First-principles data

We ran r²SCAN+rVV10 on the etch step (*O)3Si(OCH3) + HCl(g) → (*O)2SiCl(OCH3) + *OH (HCl breaking the Si-O back bond) on α-cristobalite SiO2(101) with 4.9 OCH3 per nm² (1.63 nm² cell) (remark: not checked against measurements) and found that its energy change on adsorption of the intact reactant (negative if bound) is -0.39 eV, its product energy relative to the separated reactants is 1.01 eV and its reaction energy from separated reactants to product at the most favorable site found is 0.23 eV. We ran RPBE//r²SCAN+rVV10 on the reaction Ge-H* + Si2Cl6 → Ge-Cl* + SiH(SiCl3)Cl2 (ligand's swap with surface hydrogen; SiCl3 = trichlorosilyl) on H-saturated Ge(100)-(2×1) dimer surface, one H per dimer atom (1.28 nm² cell) (remark: not checked against measurements) and found that its energy of adsorption before reaction, with negative values for bound states is 0.62 eV, its net reaction energy including product desorption, from separated reactants to separated products is 0.11 eV, its reaction energy to the adsorbed product state, referenced to the separated reactants, before desorption is 0.83 eV and its energy of desorption of the gaseous product is -0.72 eV.